Computed values

tetragonal LaHfRh (P4/nmm, tetragonal)
functional: r2SCAN meta-GGA
stiffness matrix element C11: 132 GPa
stiffness matrix element C12: 71.7 GPa
stiffness matrix element C13: 71.7 GPa
stiffness matrix element C33: 122 GPa
stiffness matrix element C44: 11.4 GPa
stiffness matrix element C66: 36.4 GPa

rhombohedral Hg3In2S6 (R3, rhombohedral)
functional: r2SCAN+rVV10
average electron effective mass: 0.15 mₑ

CoRhNbO6 (P42nm)
functional: r2SCAN+U
V/N: 10 Å^3/atom

C5H9ClN6O2 (P21)
functional: r2SCAN+rVV10
theoretical energy band gap: 2.9 eV

orthorhombic SnGe2Te2Se (Cmc21, orthorhombic)
functional: r2SCAN+rVV10
Bader partial charge averaged over Sn sites: 0.74 e
Bader partial charge averaged over Ge sites: 0.48 e
Bader partial charge averaged over Te sites: -0.47 e
Bader partial charge averaged over Se sites: -0.76 e

AgB12H12 (P-1)
functional: r2SCAN+rVV10
formation energy: -0.1 eV atom⁻¹

Ba2SrCaO4 (P2/m)
functional: HSE06 hybrid DFT
theoretical energy band gap: 3.8 eV

monoclinic Na2MnHf2Se6 (C2/m, monoclinic)
functional: r2SCAN+rVV10 shifted to the HSE06 gap
refractive index extrapolated to infinite wavelength: 2.64
ε_∞: 6.98
index of refraction at 589 nm: 3.07
birefringence in the long-wavelength limit: 0.338
birefringence (λ = 589 nm): 0.721
photon energy at which the direct absorption coefficient reaches 1 μm⁻¹: 2.13 eV

Ba4Mn2PtO10 (Cmce)
functional: HSE06 hybrid DFT
theoretical E_g^dir: 3.25 eV
theoretical band gap including spin-orbit coupling: 3.11 eV

Ba2PtSi3 (Fmmm)
functional: r2SCAN meta-GGA
unscreened free-carrier plasma energy ħω_p: 2.80 eV
minimum unscreened plasma energy over polarizations: 1.39 eV
lowest plasmon energy ħω_pl: 11.50 eV
fraction of incident sunlight absorbed by an opaque specimen: 56 %
daylight transmittance of a 10 nm film: 54 %
hyperbolic bandwidth: 0.00 eV

monoclinic Hf8MoPt2 (C2/m, monoclinic)
functional: r2SCAN meta-GGA
principal EFG component V_zz at the Mo site: -8.79 ×10²¹ V/m²
Mo-site field-gradient asymmetry parameter: 0.82
magnitude of e²qQ/h at the Mo site: 4.67 MHz
Mo NQR frequency ν_NQR (highest line): 1.27 MHz

tetragonal samarium vanadate (I41/amd, tetragonal)
functional: r2SCAN meta-GGA
effective hole mass parallel to the ab plane: 3.6 mₑ
m*_h,∥c: 7.2 mₑ

monoclinic CsBS3O11 (P21/c, monoclinic)
functional: r2SCAN meta-GGA
average Bader volume of Cs: 37.3 Å³
average Bader volume of B: 1.1 Å³
average Bader volume of S: 3.8 Å³
average Bader volume of O: 16.8 Å³

orthorhombic Rb2Au2ZrSe4 (C222, orthorhombic)
functional: HSE06 hybrid DFT
theoretical E_g^dir: 1.93 eV
theoretical band gap including spin-orbit coupling: 1.75 eV
theoretical min. direct gap (incl. SOC): 1.88 eV

C11H11N3O2 (P-1)
functional: r2SCAN+rVV10
electron occupation of the 2p subshell per nitrogen atom: 2.8
barycentre of the filled part of the N 2p band referenced to the valence band edge E_v: -5.74 eV

Tl2YPuS4 (P2/m)
functional: r2SCAN+rVV10
electron occupation of the 6s subshell per thallium atom: 1.9
barycentre of the filled part of the Tl 6s band referenced to the valence band edge E_v: -4.83 eV
electron occupation of the 6p subshell per thallium atom: 0.9
electron occupation of the 4d subshell per yttrium atom: 1.7
electron occupation of the 6d subshell per plutonium atom: 2.0
electron occupation of the 5f subshell per plutonium atom: 5.3